Calculated properties

LuHTe in P-6m2 was studied in PBE, where its net magnetic moment μ equals 0.00 μB/atom. PrPtSi in P6₃/mmc was studied in PBE (remark: 4f moments left out), where its net magnetic moment μ equals 0.00 μB/atom.